We ran GGA-PBE on SnSi11 (#25) and found that its calculated smallest direct gap is 0.323 eV.

In experiments on In2O3 (cubic bixbyite, Ia-3), the optical gap is 3.75 eV. We ran GLLB-SC on Rh2O3(II)-type indium(III) oxide and found that its calculated band gap is 2.64 eV.

We ran GGA-PBEsol on LaScS3 (#62) (-2.25% biaxial strain parallel to (010)) and found that its lattice constant a is 6.997 Å, its lattice constant b is 9.695 Å, its lattice constant c is 6.312 Å, its density is 4.344 g/cm³, its mean distance to the nearest neighbour is 2.568 Å and its shortest distance from La to its first shell of neighbours is 2.815 Å.

When CeYCo6B4 (#191) (+1.5% biaxial strain parallel to (0001)) is calculated with PET-OMat-S (machine-learned potential), the volume is 11.1 Å³/atom.

We ran r2SCAN+rVV10 on zinc silicon nitride (#187) (under 6 GPa) and found that its density of states within about 0.2 eV of the Fermi level is 0.344 states/eV per atom and its mean Fermi velocity is 3.931 10⁵ m/s.

We ran SevenNet-l3i5 (machine-learned potential) on Mg2Ti3O8 (#186) (under uniaxial strain of -1.5% in the [0001] direction) and found that its energy relative to the unstrained cell is 1.092 meV/atom and its uniaxial stress, positive in tension is -2.068 GPa.

When unstrained WSe2 (2H, P63/mmc) is measured, the density is 9.4 g/cm³. When unstrained WSe2 (P63/mmc) is measured, a = 3.28 Å. When 2H-tungsten diselenide (-1.2% biaxial strain parallel to (0001)) is calculated with PBE+D3(BJ), the lattice constant a is 3.238 Å, the lattice constant c is 12.83 Å, the density is 9.741 g/cm³, the mean distance to the nearest neighbour is 2.527 Å, the shortest distance from Se to its first shell of neighbours is 2.527 Å and the longest distance from Se to its first shell of neighbours is 2.527 Å.

When a sheet of InGaTe2 is calculated with DFT-LDA, the calculated smallest direct gap is 1.337 eV.

When Pb3HfSn2O9 (#65) (under 6 GPa) is calculated with SevenNet-0 (machine-learned potential), the volume is 13.7 Å³/atom.

When KRb3Ni2O4 (#38) (+2.4% equibiaxial strain in (001), other strain components zero) is calculated with HSE06 hybrid DFT, the net moment is 0.40 μB/atom.

When GaAl3N4 (#215) (+3.6% [001]/[110] shear strain) is calculated with GGA-PBEsol, the mean distance to the nearest neighbour is 1.891 Å, the shortest distance from N to its first shell of neighbours is 1.881 Å and the longest distance from N to its first shell of neighbours is 1.962 Å.

We ran GGA-PBEsol on HfTi3CN (#38) and found that its energy of formation is -1.07 eV/atom.

When HfZrN2 (#156) is calculated with PET-MAD-S 1.6 (machine-learned potential), the shear modulus (Hill average) is 172.9 GPa, the Young's modulus (Hill average) is 412.8 GPa, the highest zone-centre vibration of the computed cell is 641.6 cm⁻¹, the energy relative to the P-6m2 order with 17% unlike pairs is -5.355 meV/atom, the Poisson's ratio (Hill average) is 0.194 and the longitudinal speed of sound in a polycrystal is 6.586 km/s.

We ran GGA-PBE on Mn2OSe (#166) and found that its density of states within about 0.2 eV of the Fermi level is 0.448 states/eV per atom, its mean Fermi velocity is 3.692 10⁵ m/s, its spin polarisation near the Fermi level is 6.51 % and its largest spin moment on one atom is 3.763 μB.

We ran PET-OMat-S (machine-learned potential) on LiAgFeNi3O8 (#160) and found that its volume is 10.8 Å³/atom.

When CdZn3O4 (#156) (under uniaxial strain of +4.5% in the [0001] direction) is calculated with GGA-PBEsol, the mean transverse strain is -1.601 %.

When TaNb2VO10 (P-4) (-1.2% biaxial strain in the (001) plane) is calculated with GGA-PBE (remark: doubtful), the mean electron mass is 1.10 m_e.

Measurements on unstrained YFe2 (Fd-3m) find a saturation moment per atom of 0.97 μB. We ran GGA-PBEsol on YFe2 (#194) (+2.25% biaxial strain parallel to (0001)) and found that its net moment is 1.02 μB/atom.

Measurements on unstrained GeO2 (rutile, P42/mnm) find a band gap of 4.68 eV. We ran GLLB-SC on rutile GeO2 (P42/mnm) (+2.25% shear strain between [100] and [001]) and found that its calculated band gap is 3.45 eV.

When semi-Heusler copper manganese antimonide (in the unit cell of MnPtSb) is calculated with GGA-PBEsol, the elastic Debye temperature is 252.4 K.

We ran GGA-PBE on aluminum tantalate (#13) and found that its energy of formation is -2.90 eV/atom.

When RbK3EuBr6 (R-3c) is calculated with PBE+U, the net moment is 0.64 μB/atom.

When delta-iron(II) selenide (+1.5% equibiaxial strain in (0001), other strain components zero) is calculated with revTPSS, the net moment is 1.30 μB/atom.

We ran GGA-PBEsol on La2Mn3Ir3Ge4 (#10) (+1.5% biaxial strain parallel to (001)) and found that its net moment is 0.58 μB/atom.